| Compound | Symmetry | System | Method | Remark | Result |
|---|---|---|---|---|---|
| CaTa2O(P4O13)(P2O7) | No. 12 | H_i center, at the chemical potential limit most favorable to the defect | r2SCAN with HSE06 band edges | further charges may be stable | formation energy for E_F in the middle of the band gap -0.39 eV |
| In7AlP8 | No. 216 | Va_P center, site 16e, (x, y, z) = (0.88, 0.88, 0.88), μ limit with the lowest defect E_form | r2SCAN+rVV10 with HSE06 band edges | - | formation energy for E_F in the middle of the band gap 1.83 eV |
| Sr3P4 | Fdd2 | Sr vacancy, site 16b at 0.0 0.17 0.5, in the growth that favours it most | r2SCAN+rVV10 with HSE06 band edges | - | formation energy E_f of the defect with charge -2 for a Fermi level at the top of the valence band 3.62 eV |
| Ca4MgRh(010) surface | No. 15 | terminated by 2 Ca, with Mg beneath | DFT (r2SCAN) | - | tensile surface stress τ averaged over in-plane directions -0.1 N/m |
| Ga3AlN4 | No. 215 | Va_Ga center, at the chemical potential limit most favorable to the defect | r2SCAN with HSE06 band edges | further charges may be stable | formation energy E_f of the defect with charge +3 for a Fermi level at the top of the valence band 5.21 eV; formation energy E_f of the defect with charge +2 for a Fermi level at the top of the valence band 6.19 eV; formation energy E_f of the defect with charge 0 for a Fermi level at the top of the valence band 7.13 eV; formation energy E_f of the defect with charge -1 for a Fermi level at the top of the valence band 8.92 eV; formation energy E_f of the defect with charge -2 for a Fermi level at the top of the valence band 11.18 eV; formation energy E_f of the defect with charge -3 for a Fermi level at the top of the valence band 14.12 eV |
| Sr3Ga2P4 | No. 15 | Si_Ga center | r2SCAN with HSE06 band edges | - | photoluminescence linewidth at 300 K for recombination of a valence-band hole with the defect in charge state 0 0.26 eV |
| AgAuCl4(112) surface | No. 15 | Cl-terminated, with Cl beneath, from the bulk band edges | r2SCAN+rVV10 | - | ionization energy 7.00 eV |
| Ba2Si5N8 | No. 31 | Si_i center | r2SCAN with HSE06 band edges | further charges may be stable | number of unpaired electrons per defect of charge +4 0.00; number of unpaired electrons per defect of charge +2 0.00; number of unpaired electrons per defect of charge +1 1; number of unpaired electrons per defect of charge 0 0.00 |
| Sr3Te2S | No. 139 | Va_Sr center, 2a position with (x, y, z) = (0, 0, 0) | r2SCAN+rVV10 with HSE06 band edges | - | (-/2-) double acceptor level above the valence band 0.68 eV; (-/2-) double acceptor level below the conduction band 1.82 eV |
| BaFeF4(110) surface | No. 36 | F-terminated, with Ba beneath, from the bulk band edges | r2SCAN+U | - | ionization energy 3.73 eV |
| 3R-LaCuO2 | - | Va_Cu center | r2SCAN with HSE06 band edges | further charges may be stable | (0/-) acceptor level above the valence band 0.71 eV; (0/-) acceptor level below the conduction band 3.16 eV |
| CoMnO3 | R-3 | (0001) surface, ending in Co over 3 O | r2SCAN+U | - | magnetization integrated within the sphere around each topmost Co atom 2.40 μ_B; magnetization integrated within the sphere around each topmost Mn atom 2.55 μ_B |
| orthorhombic perovskite YScO3 | - | Cl_O center, Wyckoff 4c, x = 0.44, y = 0.25, z = 0.63, in the chemical potential limit that most favors the defect | r2SCAN with HSE06 band edges | further charges may be stable | formation energy E_f of the defect with charge +1 for a Fermi level at the top of the valence band -2.37 eV |
| Mg3HgBr8 | R-3m | - | hybrid DFT (HSE06) | - | theoretical monolayer bandgap E_g 3.25 eV |
| Hf2O(PO4)2 | No. 64 | O and P on each other's sites, charge: 0 | DFT (r2SCAN) | ends as another defect, in which an exchanged atom lies far from the site that it was given | close anti-site pair energy 12.39 eV |
| baddeleyite (ZrO2) | - | Sc_Zr–F_i center | hybrid DFT (HSE06) | Sc_Zr–F_i can rearrange into a lower defect | metastable (-/2-) double acceptor level above the valence band 1.46 eV; metastable (-/2-) double acceptor level below the conduction band 3.75 eV |
| Al8O5(BO4)(BO3)3(101) surface | No. 12 | terminated by 2 O, with O, a half layer of Al2O2B4, Al and 2 O beneath | DFT (r2SCAN) | - | filled surface-state position with respect to the VB maximum 1.52 eV; E_CBM − E_SS (lowest unoccupied surface state) 0.71 eV; tensile surface stress τ averaged over in-plane directions 0.6 N/m |
| LaMg2ZnP3(0001) surface | No. 194 | terminated by a half layer of ZnP, with Mg beneath | DFT (r2SCAN) | - | tensile surface stress τ averaged over in-plane directions 0.2 N/m |
| zinc-blende HgSe | F-43m | (110) surface, ending in HgSe over HgSe | r2SCAN+rVV10 | - | tensile surface stress τ averaged over in-plane directions 0.4 N/m |
| yttrium aluminum garnet (Y3Al5O12) | - | Cl_O center, at the chemical potential limit most favorable to the defect | r2SCAN with HSE06 band edges | further charges may be stable | formation energy for E_F in the middle of the band gap 1.38 eV |
| YFeRh4Ga2 | P4/mmm | (001) surface, ending in 2 Rh over FeGa | DFT (r2SCAN) | - | work function φ 4.28 eV |
| AgCd2GaSe4 | I-42m | (101) surface, ending in half a plane of Ag over Se, from the bulk band edges | r2SCAN+rVV10 | - | ionization energy 5.72 eV |
| Gd2Mo2O7 | I41/a | (100) surface, ending in half a plane of O over half a plane of GdMo, half a plane of O and GdMoO3 | r2SCAN+U | - | magnetization integrated within the sphere around each topmost Mo atom 1.09 μ_B; magnetization integrated within the sphere around each topmost Gd atom 6.79 μ_B |
| AuSO4 | No. 61 | - | r2SCAN+rVV10 | - | energy per unit area required to peel a layer from the bulk 23.8 meV/Å^2; E_exf 69 meV/atom; ionisation energy of the monolayer 8.90 eV |